First-principles data

Crystal  Space group  System  Method  Remark  VBM depth below vacuum [eV]  expt.
rhombohedral Mg1 Pb4 S2 Se3(11-20)  R3m, #160  6.2 Å thick layer  vdW-DF2  doubtful: the cells may differ in a second way, such as a distortion that only some of them made, so their differences needn't come from the stated change  4.80  -
CaBe2P2  P-3m1  (11-20) surface, 9.3 Å film  HSE06  -  4.42  -
rhombohedral Hg1 Se2 Sn1  R3m, #160  nanosheet, 1-layer slab  LDA  doubtful  5.04  -
rhombohedral Na1 S2 Sc1(11-20)  R-3m, #166  3.7 Å thick layer  HSE06  -  6.51  -
monoclinic Be2 Hg1 Se4 Zn1(010)  Cm, #8  5.8 Å thick layer  PBEsol+D3(BJ)  -  5.76  -
trigonal Cr1 F6 In1 Sn1  P3, #143  nanosheet, 2L  LDA+U  doubtful  8.46  -
orthorhombic Hg2 Mg1 Te3(100)  Cmc21, #36  13.7 Å thick layer  PBEsol  -  5.32  -
tetragonal ordered Ba0.8Ca0.2F2(101)  I4/m, #87  10.2 Å thick layer  r2SCAN  -  7.30  -
tetragonal Li4 O5 U1(110)  I4/m, #87  14.2 Å thick layer  r²SCAN+SOC  -  5.35  -
fluorite CaF2(311)  -  11.4 Å thick layer  PBEsol  -  7.31  CaF2 (Fm-3m): ionisation energy = 11.96 eV (printed as work function, Fermi energy plus half the gap)
monoclinic Au1 Ba1 S3 Sc1(010)  P21/m, #11  3.9 Å thick layer  LDA  -  5.44  -
rhombohedral Al1 As1 In1 Sb1(11-20)  R3m, #160  4.3 Å thick layer  r2SCAN  -  5.39  -